{"compound": "orthorhombic BaCeGe2", "space_group": "Cmcm", "method": "HSE12s", "calculated E_g [eV]": 0.0}
{"compound": "CGe14Si", "space_group": "P3m1", "method": "HSE", "calculated E_g [eV]": 0.0}
{"compound": "1T-TaS2", "space_group": "P-3m1", "method": "HSE06+D3(BJ)", "calculated E_g [eV]": 0.0}
{"compound": "CuGaSnSe4", "space_group": "I-4", "system": "+2% biaxial strain in the (001) plane, other dimensions held", "method": "HSE", "calculated E_g [eV]": 1.6, "observed": "unstrained CuGaSnSe4 (tetragonal): band gap = 1.42 eV"}
{"compound": "rhombohedral HgS", "space_group": "R3m", "method": "HSE", "calculated E_g [eV]": 0.5, "observed": "HgS (phase not stated): band gap = 2.0 eV (pigment vermilion)"}
{"compound": "C7H6ClN3O4S2", "space_group": "P1", "system": "+1% biaxial strain in the (001) plane", "method": "DD-r2SCANH", "calculated E_g [eV]": 6.2}
{"compound": "rhombohedral Hg2CrAl3O8", "space_group": "R-3m", "method": "GGA-PBEsol", "calculated E_g [eV]": 0.4}
{"compound": "Sr3IrO6", "space_group": "Fm-3m", "system": "on the lattice of Ba3IrO6", "method": "GGA-PBEsol", "calculated E_g [eV]": 0.0}